Computed values

compound; space group; functional; result
Cl5 Hg1 Mn1 Na1; C2/c, #15; r2SCAN+U+rVV10; "hole effective mass at 5° from the c axis 2.3 m₀; m_h* (∥ b) 8.0 m₀; hole effective mass at 5° from the a* axis 11 m₀"
vlodavetsite (Ca2Al(SO4)2ClF2·4H2O); -; r2SCAN; m_h (∥ ab) 20 m₀
Ba2 Bi1 Er1 O6; C2/m, #12; r2SCAN; "m_h* (∥ b) 2.3 m₀; c-axis hole effective mass 2.3 m₀; m_h* normal to the bc plane 3.1 m₀"
C2H6SeSCl2; P21, #4; r2SCAN+rVV10; "hole effective mass along a 5.1 m₀; m_h* (∥ b) 6.2 m₀; m_h* (⊥ ab plane) 10 m₀"
Br6 Cs5 Tl1; C2/m, #12; r2SCAN+rVV10; "m_h* along [10−1] 3.1 m₀; m_h* along [101] 14 m₀"
γ-LiIO3; -; r2SCAN; "hole effective mass along a 3.0 m₀; c-axis hole effective mass 4.2 m₀; m_h* (∥ b) 14 m₀"
Dy1 Nd1 S3; Pnma, #62; r2SCAN; "hole effective mass along a 0.79 m₀; m_h* (∥ b) 1.0 m₀; c-axis hole effective mass 1.1 m₀"
Cd1 Li2 O4 Si1; Pnma, #62; r2SCAN; "c-axis hole effective mass 2.2 m₀; m_h* (∥ b) 5.8 m₀; hole effective mass along a 9.9 m₀"
Ba5 O14 Sc6; Cmc21, #36; r2SCAN; "c-axis hole effective mass 9.0 m₀; hole effective mass along a 24 m₀"
Ac2 Na1 Te4 Tl1; P2/m, #10; r2SCAN+rVV10; "m_h* (∥ b) 0.30 m₀; m*_h (13° off [101]) 0.31 m₀; m*_h (12° off [10−1]) 0.61 m₀"
O8 Pa2 Pu1 Sr1; I-4m2, #119; r2SCAN; "m_h (∥ ab) 1.7 m₀; c-axis hole effective mass 26 m₀"
Ba4 Ni1 O12 Tc2; R-3m, #166; r2SCAN+U; "m_h (∥ ab) 2.0 m₀; c-axis hole effective mass 8.2 m₀"
F4 Ti1; C2/c, #15; r2SCAN+rVV10; "m*_h (4° off [10−1]) 3.3 m₀; m_h* (∥ b) 3.5 m₀; effective hole mass along a direction tilted 24° from the normal to the a–b plane 39 m₀"
CH6BeCl3P; Pc, #7; r2SCAN+rVV10; m_h* (∥ b) 9.2 m₀
K3PmDy2S6; C2/m; r2SCAN+rVV10; "hole effective mass along a 0.65 m₀; m_h* (∥ b) 0.65 m₀; m_h* (⊥ ab plane) 3.6 m₀"
Br2 Cl1 In1 Pb1; Cmcm, #63; r2SCAN+rVV10; "hole effective mass along a 0.61 m₀; c-axis hole effective mass 1.2 m₀; m_h* (∥ b) 4.1 m₀"